DFT results

reaction Mo(C6H6)2* → Mo(cyclo[CCHCHCHCHCH])(C6H6)* + H* on Mo(110) precovered with 11.4 H per nm², slab cell with a surface area of 1.75 nm²; r²SCAN+rVV10//rev-vdW-DF2 (remark: the same calculation in rev-vdW-DF2 missed its lab check on clean surfaces' barriers; the barrier may be too high, as the path starts above the reactants' lowest state; any barrier to entering the layer is left out); energy of the activated complex relative to the reactant in the gas phase: -1.12 eV
N2H4* dissociation to 2 NH2* on the Ru(0001) surface covered with 5.9 NH per nm², slab cell with a surface area of 1.02 nm²; rev-vdW-DF2 (remark: this method missed its lab check on clean surfaces' barriers; any barrier to entering the layer is left out); energy of the activated complex relative to the reactant in the gas phase: -1.00 eV